Simulation summary

[DFT (PBEsol)] ordered FeTe0.5Se0.5S [Pm], 1 + 1 superlattice: average distance from Te to its 4 nearest neighbors = 2.463 angstrom, average distance from Se to its 4 nearest neighbors = 2.411 angstrom